Computed values

TiIrO$_{4}$ (space group P$\bar{4}$2$_{1}$m, No. 113) / hybrid DFT (HSE06) / electronic density of states near the Fermi level (within about 0.4 eV) 0.240 states/eV per atom
YSc$_{2}$Hf$_{3}$N$_{6}$ (space group C2/m, No. 12), under biaxial strain of +3% in the (010) plane, other dimensions fixed / DFT (r2SCAN) / electronic density of states near the Fermi level (within about 0.4 eV) 0.252 states/eV per atom / ΔE vs. the undeformed cell 35.68 meV per atom / avg. in-plane stress (+ = tension) 15.22 GPa
In$_{5}$BP$_{4}$Sb$_{2}$ (space group Cm, No. 8) / hybrid DFT (HSE06) / electronic density of states near the Fermi level (within about 0.4 eV) 0.060 states/eV per atom
GeSe$_{2}$ (germanium diselenide) (space group Pbcn, No. 60) / DFT (PBEsol) / electronic density of states near the Fermi level (within about 0.4 eV) 0.173 states/eV per atom
CaMgAg$_{3}$AuIn$_{2}$ (space group Cm, No. 8) / rMS-RPBEl / electronic density of states near the Fermi level (within about 0.4 eV) 0.310 states/eV per atom
Hf$_{2}$TiPd$_{2}$Ni$_{2}$Sb$_{4}$ (space group Pm, No. 6), under 16 GPa pressure / DFT (r2SCAN) / electronic density of states near the Fermi level (within about 0.4 eV) 0.341 states/eV per atom
MgFeSn (space group P4/nmm, No. 129), udud magnetic order / BLYP / electronic density of states near the Fermi level (within about 0.4 eV) 0.867 states/eV per atom / maximum atom-resolved spin moment 2.573 Bohr magnetons / relative energy ΔE (FM start = 0) 87.57 meV per Fe atom
ReNi5Al (space group P4/mmm) / DFT (PBEsol) / electronic density of states near the Fermi level (within about 0.4 eV) 0.888 states/eV per atom / Hill-averaged shear modulus G$_{H}$ 64.04 GPa / isotropic Young's modulus in the Voigt–Reuss–Hill (VRH) scheme 171.8 GPa / elastic stiffness coefficient c$_{11}$ 255.2 GPa / elastic stiffness coefficient c$_{12}$ 190.1 GPa / elastic stiffness coefficient c$_{13}$ 140.6 GPa
Nb$_{2}$CrMn$_{3}$Ru$_{6}$ (space group C2/m, No. 12) / HISS / electronic density of states near the Fermi level (within about 0.4 eV) 0.298 states/eV per atom / spin polarization near the Fermi level 45.92 % / maximum atom-resolved spin moment 4.161 Bohr magnetons
Ru$_{6}$Ga$_{5}$P (space group Immm, No. 71) / hybrid DFT (HSE06) / electronic density of states near the Fermi level (within about 0.4 eV) 0.393 states/eV per atom
La3Pd4Si4 (space group Immm) / DFT (PBEsol) / electronic density of states near the Fermi level (within about 0.4 eV) 0.682 states/eV per atom
In$_{9}$GaPb$_{2}$ (space group P4/mmm, No. 123), biaxially strained by +1% in the (010) plane / BEEF-vdW / electronic density of states near the Fermi level (within about 0.4 eV) 0.505 states/eV per atom / avg. in-plane stress (+ = tension) 0.618 GPa